First-principles data

Task: estimate the r2SCAN ΔSCF on r2SCAN+rVV10 geometries result for a surface Zr atom (bonded to 6 O, and to O of the adsorbate; 1.1 Å below the adsorbate-free surface's top heavy atom; one of 2 alike) beside the adsorbed product of the step MoO2Cl2 → MoO2Cl* + Cl* on clean m-ZrO2(-111) (coverage 0.75 per nm²) (remark: its lab check passed, but had no case like this; its calibration, in a metal, may not carry over; the product may have lower forms; less sure for a transition metal in a compound).
Answer: EB(Zr 3d5/2) (adsorbate-free surface E_vac = 0, calibrated to one experimental line) 186.64 eV